| crystal | space group | case | method | result |
|---|---|---|---|---|
| Cu2Ti | P63/mmc, hexagonal | (10-10) surface, 12.5 Å film | PBEsol | magnetic moment per atom 0.38 μB/atom |
| Ga3ZnLa | I4mm, tetragonal | - | r²SCAN | lattice constant a 4.350 angstrom; unit-cell edge length c 10.48 angstrom |